DFT results

We ran transition-state theory on r2SCAN+rVV10 (no better than guessing on published processes) on the initial uptake of tetrakis(tert-butoxo)hafnium with no inhibitor on Cu(111) (clean) vs. a-Al2O3 (7.2 F per nm²) (10 Pa precursor partial pressure) (remark: this method missed its lab check on sticking probabilities; first steps on ideal surfaces, not a film's selectivity; one patch of a glass that a learned potential made; the limits are for a further step that takes 1 s or no time; the slab has a lower form; this approach missed its lab check on selectivity; uptake on fluorinated Al2O3 may be too high) and found that its lower bound on log10[r(Cu(111))/r(fluorinated Al2O3)] at 350 °C is -3.9 and its upper limit of log10 of the precursor uptake rate on Cu(111) divided by that on the fluorinated Al2O3 surface at 350 °C is -0.2.